Task: estimate the r²SCAN result for tetragonal BaGa2SiN4 (I-42m).
Answer: V/N 13 Å^3/atom

Q: What does PET-OMat-S (machine-learned potential) give for trigonal CdZn2S3 (P31m)?
A: The average lattice thermal conductivity at room temperature is 9.896 W/(m·K), the basal-plane (⊥ c) lattice thermal conductivity at room temperature is 9.688 W/(m·K), the c-axis lattice thermal conductivity at room temperature is 10.31 W/(m·K) and the Tr(κL)/3 at room temperature with zero isotopic mass variance is 10.29 W/(m·K).

Q: What does HISS give for monoclinic Ga2AlInAs3Sb (Cm)?
A: The theoretical VBM–CBM gap is 1.4 eV.

Q: What does r²SCAN give for tetragonal NiAuIn2 (P4/mmm) (at a pressure of 10 GPa)?
A: The theoretical VBM–CBM gap is 0.0 eV.

Task: estimate the HLE17 result for monoclinic SnTaSbO6 (C2).
Answer: theoretical VBM–CBM gap 1.2 eV

Task: estimate the LDA result for orthorhombic Hg2Cd2SeTe3 (Fmm2).
Answer: E_form -0.3 eV atom⁻¹

Q: What does PET-OMat-S (machine-learned potential) give for tetragonal CoCuSn4 (P4/mmm) (remark: without LO-TO splitting)?
A: The highest phonon wavenumber at q = 0 (without LO–TO splitting) is 166 1/cm.

Q: What does PBEsol give for Y2HfN3 (I4/mmm)?
A: The elastic tensor component C33 is 430.0 GPa, the elastic tensor component C44 is 137.2 GPa, the Drude plasma energy ħω_p averaged over directions is 5.419 eV, the intraband plasma energy for polarisation parallel to the basal plane is 5.525 eV, the c-axis Drude plasma frequency is 5.199 eV and the ρ × λ (directional average) is 15.16 10⁻¹⁶ Ω m².